First-principles data

Calculations on a two-dimensional structure of NbCoTe<sub>2</sub> in P3m1 (1L) with HSE06+D3(BJ) (remark: doubtful) yield an ionisation energy of 5.29 eV.